Computed values

Formula & Space group & Case & Functional & Shortest Hf-Hf distance (among the unstrained crystal's neighbours, at the highest stress) [Å] & Longest Hf-Hf distance (among the unstrained crystal's neighbours, at the highest stress) [Å] \\
\hline
Hf & P63/mmc & in shear on (0001) along [1-100], other stresses relaxed & DFT-r2SCAN & 2.96 & 3.47 \\